Formula, Symmetry, Method, Result
Cu3NiZr8, #123, r2SCAN, principal EFG component Vzz at the Ni site -2.75 ×10²¹ V/m²; ηQ(Ni) 0.00; Ni NQCC (absolute value) 10.8 MHz; frequency of the uppermost Ni NQR line 5.38 MHz
C4H14Br4N2Sn, #14, r2SCAN+rVV10, principal EFG component Vzz at the N site -3.92 ×10²¹ V/m²; ηQ(N) 0.46; N NQCC (absolute value) 1.94 MHz; frequency of the uppermost N NQR line 1.68 MHz; principal EFG component Vzz at the Sn site 3.41 ×10²¹ V/m²; ηQ(Sn) 0.59
Br5CdIn2Rb, #140, r2SCAN+rVV10, principal EFG component Vzz at the In site 3.70 ×10²¹ V/m²; ηQ(In) 0.86; In NQCC (absolute value) 69.1 MHz; frequency of the uppermost In NQR line 10.8 MHz
B6Ta2Y, #191, r2SCAN, principal EFG component Vzz at the Y site 1.69 ×10²¹ V/m²; ηQ(Y) 0.00; principal EFG component Vzz at the Ta site 13.0 ×10²¹ V/m²; ηQ(Ta) 0.00; Ta NQCC (absolute value) 996 MHz; frequency of the uppermost Ta NQR line 213 MHz
AgAlGe2Sr, #119, r2SCAN, principal EFG component Vzz at the Al site -1.07 ×10²¹ V/m²; ηQ(Al) 0.00; Al NQCC (absolute value) 3.80 MHz; frequency of the uppermost Al NQR line 1.14 MHz; principal EFG component Vzz at the Ge site 8.69 ×10²¹ V/m²; ηQ(Ge) 0.58
C2H6Te2, C2/c, r2SCAN+rVV10, principal EFG component Vzz at the C site 2.14 ×10²¹ V/m²; ηQ(C) 0.08; principal EFG component Vzz at the Te site -83.5 ×10²¹ V/m²; ηQ(Te) 0.42
Hf2Ni4Sb4Ti, #121, r2SCAN, principal EFG component Vzz at the Hf site -3.62 ×10²¹ V/m²; ηQ(Hf) 0.00; Hf NQCC (absolute value) 295 MHz; frequency of the uppermost Hf NQR line 63.1 MHz; principal EFG component Vzz at the Ti site -0.43 ×10²¹ V/m²; ηQ(Ti) 0.00
Pd4Sb4Ti2Zr, #6, r2SCAN, principal EFG component Vzz at the Zr site -4.53 ×10²¹ V/m²; ηQ(Zr) 0.89; Zr NQCC (absolute value) 19.3 MHz; frequency of the uppermost Zr NQR line 5.19 MHz
ordered Mg0.25Zn0.75Se, #215, r2SCAN, principal EFG component Vzz at the Mg site 0.00 ×10²¹ V/m²; principal EFG component Vzz at the Zn site -0.80 ×10²¹ V/m²; ηQ(Zn) 0.00; Zn NQCC (absolute value) 2.35 MHz; frequency of the uppermost Zn NQR line 0.705 MHz; principal EFG component Vzz at the Se site -9.80 ×10²¹ V/m²
C2CoY, #38, r2SCAN, principal EFG component Vzz at the Y site 1.83 ×10²¹ V/m²; ηQ(Y) 0.99; principal EFG component Vzz at the Co site 8.63 ×10²¹ V/m²; ηQ(Co) 0.23; Co NQCC (absolute value) 87.6 MHz; frequency of the uppermost Co NQR line 18.7 MHz
GaIn6Mg, #123, r2SCAN, principal EFG component Vzz at the Mg site 0.10 ×10²¹ V/m²; ηQ(Mg) 0.00; Mg NQCC (absolute value) 0.499 MHz; frequency of the uppermost Mg NQR line 0.150 MHz; principal EFG component Vzz at the Ga site 1.16 ×10²¹ V/m²; ηQ(Ga) 0.00
C5CrTi4, #166, r2SCAN, principal EFG component Vzz at the Cr site -0.97 ×10²¹ V/m²; ηQ(Cr) 0.00; Cr NQCC (absolute value) 3.53 MHz; frequency of the uppermost Cr NQR line 1.77 MHz
AgBr3Na2, #71, r2SCAN+rVV10, principal EFG component Vzz at the Na site -0.047 ×10²¹ V/m²; ηQ(Na) 0.01; Na NQCC (absolute value) 0.117 MHz; frequency of the uppermost Na NQR line 0.059 MHz; principal EFG component Vzz at the Ag site 0.72 ×10²¹ V/m²; ηQ(Ag) 0.78
MnNi4Sb, #12, r2SCAN, principal EFG component Vzz at the Mn site 3.46 ×10²¹ V/m²; ηQ(Mn) 0.56; Mn NQCC (absolute value) 27.6 MHz; frequency of the uppermost Mn NQR line 7.85 MHz; principal EFG component Vzz at the Sb site -4.61 ×10²¹ V/m²; ηQ(Sb) 0.71
AlB2Mo2Ru5, #127, r2SCAN, principal EFG component Vzz at the Mo site -7.23 ×10²¹ V/m²; ηQ(Mo) 0.89; Mo NQCC (absolute value) 3.85 MHz; frequency of the uppermost Mo NQR line 1.04 MHz; principal EFG component Vzz at the Al site 0.35 ×10²¹ V/m²; ηQ(Al) 0.00
CuMnTi2, #123, r2SCAN, principal EFG component Vzz at the Ti site 2.02 ×10²¹ V/m²; ηQ(Ti) 0.04; Ti NQCC (absolute value) 12.1 MHz; frequency of the uppermost Ti NQR line 2.59 MHz; principal EFG component Vzz at the Mn site -1.17 ×10²¹ V/m²; ηQ(Mn) 0.00
Ag2Sb2Sr, #129, r2SCAN+rVV10, principal EFG component Vzz at the Sr site 2.25 ×10²¹ V/m²; ηQ(Sr) 0.00; Sr NQCC (absolute value) 16.6 MHz; frequency of the uppermost Sr NQR line 2.76 MHz
C12H12F5NO4Ti, #2, r2SCAN+rVV10, principal EFG component Vzz at the N site -7.90 ×10²¹ V/m²; ηQ(N) 0.00; N NQCC (absolute value) 3.90 MHz; frequency of the uppermost N NQR line 2.93 MHz; principal EFG component Vzz at the Ti site -4.84 ×10²¹ V/m²; ηQ(Ti) 0.64
Hf3NRh, #63, r2SCAN, principal EFG component Vzz at the Rh site 13.4 ×10²¹ V/m²; ηQ(Rh) 0.52; principal EFG component Vzz at the N site -0.51 ×10²¹ V/m²; ηQ(N) 0.08; N NQCC (absolute value) 0.251 MHz; frequency of the uppermost N NQR line 0.193 MHz
C18H8F16I2N4, P-1, r2SCAN+rVV10, principal EFG component Vzz at the I site 128 ×10²¹ V/m²; ηQ(I) 0.01; I NQCC (absolute value) 2132 MHz; frequency of the uppermost I NQR line 640 MHz
Ho2O4SeSi, #57, r2SCAN, principal EFG component Vzz at the Si site 2.36 ×10²¹ V/m²; ηQ(Si) 0.14; principal EFG component Vzz at the Se site 4.63 ×10²¹ V/m²; ηQ(Se) 0.89
Ga6In2Zn, #10, r2SCAN, principal EFG component Vzz at the Zn site 2.80 ×10²¹ V/m²; ηQ(Zn) 0.71; Zn NQCC (absolute value) 8.25 MHz; frequency of the uppermost Zn NQR line 2.29 MHz; principal EFG component Vzz at the In site -6.37 ×10²¹ V/m²; ηQ(In) 0.89
C8H12Cl6CuN4S2, #2, r2SCAN+rVV10, principal EFG component Vzz at the Cu site -12.3 ×10²¹ V/m²; ηQ(Cu) 0.13; Cu NQCC (absolute value) 65.2 MHz; frequency of the uppermost Cu NQR line 32.7 MHz
Ba10Cl4FN5, #166, r2SCAN+rVV10, principal EFG component Vzz at the F site -0.57 ×10²¹ V/m²; ηQ(F) 0.00